DFT results

According to r2SCAN+D3(BJ), a $\mathrm{Ru_{Ta}}$ center (site 2 of 2) in 4H(b)-tantalum diselenide (site fraction 1/12) has a substitution energy E$_{sub}$ of 0.8 eV.

According to AM05, a $\mathrm{Bi_{Ca}}$ center in CaZnO$_{2}$ [No. 62] (site fraction 1/8) (remark: doubtful: it includes the strain energy of another functional's geometry) has a substitution energy E$_{sub}$ of 6.0 eV.

According to GGA-PBEsol, Fe substituting for Ni (site 1 of 2) in Ti6Ni7Al16 [Fm-3m] (1 in 7) has a substitution energy E$_{sub}$ of 0.5 eV.

At the r2SCAN meta-GGA level, Au substituting for Pd in Cs2PdSb2 [C2/c] (1 in 6) shows a substitution energy E$_{sub}$ of 0.7 eV.

At the r2SCAN meta-GGA level, a $\mathrm{Mn_{Sc}}$ center (site 2 of 2) in Y$_{2}$Sc$_{2}$GaN$_{5}$ [No. 160] (site fraction 1/6) shows a substitution energy E$_{sub}$ of 4.0 eV.

According to r2SCAN+SOC, a $\mathrm{Lu_{In}}$ center in Pd$_{3}$In [No. 221] (site fraction 1/8) has a substitution energy E$_{sub}$ of -1.9 eV.

At the r2SCAN+rVV10 level, a $\mathrm{Au_{S}}$ center (site 1 of 3) in hafnium trisulfide [No. 11] (site fraction 1/24) (remark: doubtful: it includes the strain energy of another functional's geometry) shows a substitution energy E$_{sub}$ of 1.5 eV.

According to r2SCAN meta-GGA, a $\mathrm{Rb_{Sr}}$ center in SrCuO$_{2}$ [No. 63] (site fraction 1/8) has a substitution energy E$_{sub}$ of 3.4 eV.